Simulation summary

r2SCAN meta-GGA gives SrCaAg2P2 (P-3m1) (at 300 K) a lattice thermal conductivity (a) of 3.0 W/(m K), a lattice thermal conductivity (b) of 3.0 W/(m K) and a lattice thermal conductivity (c) of 1.9 W/(m K). r2SCAN+rVV10 gives Cs2Hg3Ge2S8 (P-1) (at 300 K) a lattice thermal conductivity (a) of 0.53 W/(m K), a lattice thermal conductivity (b) of 0.42 W/(m K) and a lattice thermal conductivity (c) of 0.39 W/(m K). r2SCAN meta-GGA gives NaSi2N3 (Cmc21) (at 300 K) a lattice thermal conductivity of 39 W/(m K), an isotopically pure lattice thermal conductivity of 39 W/(m K), a lattice thermal conductivity in 100 nm grains of 16 W/(m K), a lattice thermal diffusivity of 16 mm²/s, an isochoric heat capacity of 2.39 MJ/(m³ K) and a heat capacity weighted anharmonic linewidth percent of frequency of 0.60. r2SCAN meta-GGA predicts that Sr3BCNCl2 (Pnma) (at 300 K) has a lattice thermal conductivity of 1.6 W/(m K), an isotopically pure lattice thermal conductivity of 1.7 W/(m K), a lattice thermal conductivity in 100 nm grains of 1.5 W/(m K), a lattice thermal diffusivity of 1.0 mm²/s, an isochoric heat capacity of 1.59 MJ/(m³ K) and a heat capacity weighted anharmonic linewidth percent of frequency of 2.7.